Compound; Case; Functional; Remark; Arrhenius E_a for molecular desorption at 250 °C [eV]; Common logarithm of k_des in s⁻¹ for the molecularly adsorbed species leaving intact at 150 °C; Common logarithm of k_des in s⁻¹ for the molecularly adsorbed species leaving intact at 250 °C; Common logarithm of k_des in s⁻¹ for the molecularly adsorbed species leaving intact at 350 °C
amorphous HfO₂ with 6.7 OH/nm²; "tris(methylcyclopentadienyl)yttrium adsorbed on a full inhibitor layer of butanethiol (bound by BuSH + OH* → C4H9S* + H2O; 3.3 per nm²), less one molecule per cell,, A = 1.19 nm² per cell"; transition-state theory on HSE06-D3(BJ)//r2SCAN+rVV10; "not checked against measurements; one patch of a glass that a learned potential made; with estimated vibrations"; 1.44; 2.7; 6.0; 8.2